DFT results

HfPd₆Zn (P4/mmm) by r²SCAN → mean imaginary dielectric constant ε₂ due to interband transitions at wavelengths of 800 to 2500 nm 27
Cu₂Si₄Y₃ (C2/m) by r²SCAN → mean imaginary dielectric constant ε₂ due to interband transitions at wavelengths of 800 to 2500 nm 23